DFT results

[RPA@r2SCAN] Zn2Al [I4/mmm]: enthalpy of formation = 0.07 eV per atom
[PBEsol] Sn4SeTe3 [P4/mmm]: volume per atom = 30.0 Å³/atom
[LDA] ZrSn3SSe7 [P3m1]: calculated bandgap = 0.17 eV
[r2SCAN] Fe2CoPtNi2 [P4mm], under biaxial strain of -2.4% in the (110) plane: N(E) within ~0.2 eV of EF = 0.827 states/eV per atom, spin polarisation of the electronic states near the Fermi level = -65.13 %, maximum site-projected spin moment = 3.067 μ_B, strain energy = 7.048 meV per atom, mean in-plane stress (negative in compression) = -4.094 GPa
[r2SCAN] TaNbWMo [F-43m]: volume per atom = 16.8 Å³/atom
[LDA] Sc4PSb3 [Cmmm]: enthalpy of formation = -1.13 eV per atom
[HSE06] Li2AuCu3 [P4/mmm]: frequency of the lowest Γ-point optical mode (negative values denote imaginary frequencies) = 82.38 1/cm
[BLYP] Sr2AuO2Br [R-3m]: frequency of the lowest Γ-point optical mode (negative values denote imaginary frequencies) = 47.44 1/cm, mean electronic dielectric constant ε∞ = 3.646, long-wavelength refractive index n∞ averaged over polarisation directions = 1.909, linear birefringence (e-ray index minus o-ray index) = 0.041
[HSE06] Ti2BN [Cmcm], +1.5% [100]/[010] shear strain: calculated bandgap = 0.00 eV
[HSE06] InGa3P2Sb2 [Amm2], in the unit cell of InGa3P2As2: calculated Eg^dir = 0.656 eV
[PET-MAD-S 1.6 (machine-learned potential)] KLuPo2 [P6_3/mmc]: Voigt–Reuss–Hill shear modulus = 19.76 GPa, Young's modulus (Voigt–Reuss–Hill average) = 48.53 GPa, elastic stiffness constant C11 = 63.23 GPa, elastic stiffness constant C12 = 18.25 GPa, elastic stiffness constant C13 = 14.03 GPa, elastic stiffness constant C33 = 50.72 GPa
[LDA] MnAg2AuS4 [I-42m], under biaxial strain of -0.5% in the (001) plane: N(E) within ~0.2 eV of EF = 0.479 states/eV per atom, spin polarisation of the electronic states near the Fermi level = 63.54 %, maximum site-projected spin moment = 2.241 μ_B
[PET-OMAD-S (machine-learned potential)] Ga3AlP3Sb [Amm2] (remark: without LO-TO splitting): top zone-centre optical mode = 437 1/cm
[PBEsol] FePtF6 [R-3], in the unit cell of CuPtF6: N(E) within ~0.2 eV of EF = 0.300 states/eV per atom, spin polarisation of the electronic states near the Fermi level = -99.99 %, maximum site-projected spin moment = 3.647 μ_B
[PET-OMat-S+D3(BJ) (machine-learned potential)] Cu2ZnSiSSe3 [Cm], +1.6% (001) biaxial strain, out-of-plane dimension fixed: strain energy = 5.122 meV per atom, mean in-plane stress (negative in compression) = 2.456 GPa
[PET-OMAD-S (machine-learned potential)] AgBC4P2N2 [Cmm2] (remark: doubtful: the cell and its end members may not have kept one structure): energy of mixing ΔE_mix (reference states: AgBC4N4 and AgBC4P4, both in space group P-43m) = -29.07 meV per atom
[PBEsol] W4CuGa [I422]: frequency of the lowest Γ-point optical mode (negative values denote imaginary frequencies) = 70.84 1/cm
[rev-vdW-DF2] KCuS [Pnma] (remark: doubtful: it includes the strain energy of another functional's geometry): enthalpy of formation = -0.80 eV per atom
[r2SCAN] In3AlP2Sb2 [P3m1]: enthalpy of formation = -0.28 eV per atom
[r2SCAN] Cs4H4TeS3 [Cm]: Debye temperature from elastic constants = 130.2 K
[mBJ] SrCa2Te3 [P-3m1]: electron effective mass m* = 0.41 mₑ
[r2SCAN] Y6BiO12 [R-3], under uniaxial strain of -2.4% in the [0001] direction: mean lateral strain ε_lat = 0.649 %
[BEEF-vdW] Mg4Ga4PN3 [I4mm]: volume per atom = 15.1 Å³/atom
[HSE06] ordered Cd0.5Hg0.5Se [P-4m2] (remark: doubtful: it includes the strain energy of another functional's geometry): energy of mixing ΔE_mix (reference states: CdSe and HgSe, both in space group F-43m) = 5.945 meV per atom
[PBEsol] Y6Co4NiPd [I4/mmm], under uniaxial strain of -1.2% in the [100] direction (remark: without LO-TO splitting): top zone-centre optical mode = 201 1/cm
[PBEsol] La2PdIrGa4 [Amm2] (remark: without LO-TO splitting): top zone-centre optical mode = 209 1/cm
[r2SCAN] GaAl3P2Sb2 [R3m], +3.6% shear strain between [11-20] and [1-100]: average nearest-neighbor distance = 2.459 Å, minimum distance from P to its nearest neighbors = 2.368 Å, distance from P to its farthest first-shell neighbor = 2.507 Å
[PBEsol] LaYCu2S4 [P-3m1], under biaxial strain of -0.75% in the (11-20) plane (remark: without LO-TO splitting): top zone-centre optical mode = 450 1/cm
[r2SCAN+D3(BJ)-ATM] TaGe [P-6m2]: N(E) within ~0.2 eV of EF = 0.403 states/eV per atom, average vF = 6.713 10⁵ m/s, Drude ħω_p (rms average over x, y and z) = 5.799 eV, bare in-plane plasma frequency ωp,ab = 5.775 eV, free-carrier plasma energy in the c direction = 5.847 eV, ⟨ρλ⟩ (orientational average) = 12.08 10⁻¹⁶ Ω m²
[PBEsol] Cs2ScAlTe4 [C2], under biaxial strain of +2% in the (001) plane: volume per atom = 42.3 Å³/atom
[PBEsol] TaNbWCu3 [Pm] (remark: without LO-TO splitting): top zone-centre optical mode = 246 1/cm
[M05-2X] wurtzite cadmium selenide, +2% uniaxial deformation along [1-100], cell otherwise fixed: calculated bandgap = 3.76 eV; vs expt.: unstrained CdSe (P63mc): band gap 1.7 eV (bulk)